Computed values

With DFT-r2SCAN, we obtain for ordered W0.5Mo1.5N [C2/m] (ε_biax = +1% in the (010) plane) a largest N–ligand distance in the first coordination shell of 2.152 Å and a strain component in the direction normal to (010) of -0.593 %.

With DFT-PBE, we obtain for Nb2Ru2ZrN5 [Imm2] (pressure: 15 GPa) a largest N–ligand distance in the first coordination shell of 2.274 Å and a volumetric strain of -4.505 %.